DFT results

crystal & case & functional & remark & core-level Al 2p3/2 binding energy (from the vacuum level of the adsorbate-free surface, calibrated to one measured line) [eV] \\
\hline
clean amorphous Al2O3 & surface Al atom (bonded to 3 O, and to Cl of the adsorbate; 0.1 Å below the adsorbate-free surface's top heavy atom) beside reacted SiMe3Cl (split into C3H9Si (on O) and Cl (on Al)), coverage = 0.90/nm2 & r2SCAN ΔSCF on r2SCAN+rVV10 geometries & its lab check passed, but had no case like this; one small patch, and a learned potential made the glass; its calibration, in a metal, may not carry over; other products may be lower & 80.04 \\